Simulation summary

Crystal, Method, "Smallest vertical gap relative to the band gap Eg, both from DD-r2SCANH [eV]"
cubic perovskite cesium lead bromide, DD-r2SCANH with spin-orbit coupling, 0.00